First-principles data

Within r2SCAN, GaAu2Cu6 in C2/m, monoclinic is found to have an absorption of a small sphere in water (400 to 700 nm) of 21 μm²/μm³ and an absorption of a small sphere in water (700 to 1350 nm) of 2.6 μm²/μm³.
Within r2SCAN, CuLa4 in I4/m, tetragonal is found to have an absorption of a small sphere in water (400 to 700 nm) of 18 μm²/μm³ and an absorption of a small sphere in water (700 to 1350 nm) of 4.0 μm²/μm³.
Within r2SCAN, TiCuAu in I4mm is found to have an absorption of a small sphere in water (400 to 700 nm) of 13 μm²/μm³ and an absorption of a small sphere in water (700 to 1350 nm) of 4.2 μm²/μm³.
Tl4Ba3Sb4 in Immm, orthorhombic was studied in r2SCAN+rVV10, where its absorption of a small sphere in water (400 to 700 nm) equals 13 μm²/μm³ and its absorption of a small sphere in water (700 to 1350 nm) equals 5.1 μm²/μm³.
Ta2Ti3B6 in Cmmm, orthorhombic was studied in r2SCAN, where its absorption of a small sphere in water (400 to 700 nm) equals 12 μm²/μm³ and its absorption of a small sphere in water (700 to 1350 nm) equals 5.4 μm²/μm³.
Within r2SCAN, Zr2MoB2 in P4/mbm is found to have an absorption of a small sphere in water (400 to 700 nm) of 13 μm²/μm³ and an absorption of a small sphere in water (700 to 1350 nm) of 5.6 μm²/μm³.
Zn5AgNi4 in P4/mmm, tetragonal was studied in r2SCAN, where its absorption of a small sphere in water (400 to 700 nm) equals 25 μm²/μm³ and its absorption of a small sphere in water (700 to 1350 nm) equals 4.8 μm²/μm³.
Mo5W3 in Amm2, orthorhombic was studied in r2SCAN, where its absorption of a small sphere in water (400 to 700 nm) equals 9.3 μm²/μm³ and its absorption of a small sphere in water (700 to 1350 nm) equals 5.0 μm²/μm³.